Simulation summary

monoclinic HfO2 (P21/c), La on Hf's site next to S on O's site, in its lowest form at each charge
functional: HSE06
remark: not checked against measurements
V_rel (q = -1, EF = VBM): 16.5 Å³
defect relaxation volume in charge state -1 at EF = E_CBM: 16.4 Å³
slope of defect formation energy vs. (001) biaxial tensile strain, charge state -1, Fermi level at VBM: -546 meV/%
rate of change of formation energy with axial tensile strain, stress applied along [100] only, charge -1, electron chemical potential at the valence band maximum: -116 meV/%

alpha-alumina (R3̄c, rhombohedral), carbon–calcium defect pair (C_Al–Ca_Al), lowest-energy structure taken separately for each charge
functional: HSE06
remark: not checked against measurements
defect relaxation volume for q = 0: 13.4 Å³
biaxial strain coefficient of the formation energy, (001) plane, tensile strain positive, charge state q = 0: -317 meV/%
minimum ∂E_form/∂ε over orientations, uniaxial tension along [100] with lateral relaxation, charge state 0: -152 meV/%
highest slope of formation energy vs. tensile strain among defect orientations, uniaxial stress along [100], charge 0: -74 meV/%

wurtzite GaN (P63mc), S on N's site next to interstitial N, in its lowest form at each charge
functional: HSE06
remark: not checked against measurements
defect relaxation volume for q = 0: 20.5 Å³
biaxial strain coefficient of the formation energy, (001) plane, tensile strain positive, charge state q = 0: -405 meV/%
minimum ∂E_form/∂ε over orientations, uniaxial tension along [100] with lateral relaxation, charge state 0: -182 meV/%
highest slope of formation energy vs. tensile strain among defect orientations, uniaxial stress along [100], charge 0: -49 meV/%

zinc-blende GaAs (F-43m), Ga on As's site next to N on As's site, in its lowest form at each charge
functional: HSE06
V_rel (q = -2, EF = VBM): -23.0 Å³
defect relaxation volume in charge state -2 at EF = E_CBM: -60.8 Å³
lower bound over defect orientations of the formation energy change per unit tensile biaxial strain in the (001) plane, charge -2, Fermi level at VBM: 115 meV/%
upper bound over defect orientations of the formation energy change per unit tensile biaxial strain in the (001) plane, charge -2, Fermi level at VBM: 128 meV/%
strain derivative of the defect formation energy for uniaxial stress along [110] (tensile strain positive), charge state -2, EF at the VBM, minimum over defect orientations: 50 meV/%
maximum strain derivative of the defect formation energy over orientations, uniaxial tension along [110], charge state -2, Fermi level at the VBM: 67 meV/%

4H-silicon carbide, beryllium–chlorine defect pair (Be_Si–Cl_C), lowest-energy structure taken separately for each charge
functional: r²SCAN
remark: not checked against measurements
V_rel (q = +1, EF = VBM): 7.1 Å³
defect relaxation volume in charge state +1 at EF = E_CBM: 7.4 Å³
slope of defect formation energy vs. (001) biaxial tensile strain, charge state +1, Fermi level at VBM: -221 meV/%
strain derivative of the defect formation energy for uniaxial stress along [100] (tensile strain positive), charge state +1, EF at the VBM, minimum over defect orientations: -93 meV/%
maximum strain derivative of the defect formation energy over orientations, uniaxial tension along [100], charge state +1, Fermi level at the VBM: -86 meV/%

hafnon (hafnium silicate), carbon interstitial, in the most stable geometry along its diffusion pathway
functional: PBEsol
remark: a rival form or path lies close; not checked against measurements
V_rel (q = +4, EF = VBM): 9.6 Å³
defect relaxation volume in charge state +4 at EF = E_CBM: 24.2 Å³